## Al2SrC2 (#164), elements: metals
r²SCAN results
energy of the cheapest swap of two unlike atoms: 5.74 eV

## TiIr7 (Fm-3m), elements: metals
r²SCAN results
energy of the cheapest swap of two unlike atoms: 0.88 eV

## spinel Rh2CuS4
r²SCAN results
energy of the cheapest swap of two unlike atoms: 1.65 eV

## ZrRaKSbO6 (#129), elements: metals
r²SCAN results
energy of the cheapest swap of two unlike atoms: 0.15 eV

## Tl12Sr4Li (#229)
r²SCAN results
energy of the cheapest swap of two unlike atoms: 0.27 eV

## Zn3Li6N4 (#156), elements: metals
r²SCAN results
energy of the cheapest swap of two unlike atoms: 0.08 eV

## ScKTe2 (#166), elements: metals
r²SCAN+rVV10 results
energy of the cheapest swap of two unlike atoms: 3.09 eV

## W2TeS3 (#156), elements: metals
r²SCAN results
energy of the cheapest swap of two unlike atoms: 7.51 eV

## Lu5Ge3 (P63/mcm), elements: metals
r²SCAN results
remark: another defect is cheaper
energy of the cheapest swap of two unlike atoms: 5.19 eV

## PtYSb (#216), elements: metals
r²SCAN results
remark: another defect is cheaper
energy of the cheapest swap of two unlike atoms: 5.54 eV

## HfSb (#198), elements: metals
r²SCAN results
energy of the cheapest swap of two unlike atoms: 4.18 eV

## IrBaSi (#198)
r²SCAN results
energy of the cheapest swap of two unlike atoms: 1.35 eV

## Al8CoFe2 (#12)
r²SCAN results
energy of the cheapest swap of two unlike atoms: 0.27 eV

## Ag2CdSnSe3S (Cm)
r²SCAN+rVV10 results
energy of the cheapest swap of two unlike atoms: 0.16 eV

## Fe2Ra2GeO7 (#4), elements: metals
r²SCAN+U results
energy of the cheapest swap of two unlike atoms: 0.12 eV

## InTe (#166), elements: metals
r²SCAN+rVV10 results
energy of the cheapest swap of two unlike atoms: 3.00 eV

## GaCoMn2 (#44)
r²SCAN results
energy of the cheapest swap of two unlike atoms: 0.51 eV

## InKTe2 (#166), elements: metals
r²SCAN+rVV10 results
energy of the cheapest swap of two unlike atoms: 1.77 eV

## CuLaSb (#194), elements: metals
r²SCAN results
remark: another defect is cheaper
energy of the cheapest swap of two unlike atoms: 2.61 eV

## GaRbPo2 (#140), elements: metals
r²SCAN results
energy of the cheapest swap of two unlike atoms: 3.13 eV

## HgTe (Pa-3), elements: metals
r²SCAN+rVV10 results
energy of the cheapest swap of two unlike atoms: 1.47 eV

## AcGe2 (#141), elements: metals
r²SCAN results
remark: another defect is cheaper
energy of the cheapest swap of two unlike atoms: 5.69 eV

## AsTeSe2 (#1)
r²SCAN+rVV10 results
energy of the cheapest swap of two unlike atoms: 0.94 eV

## RhLaAs (#109)
r²SCAN results
energy of the cheapest swap of two unlike atoms: 1.90 eV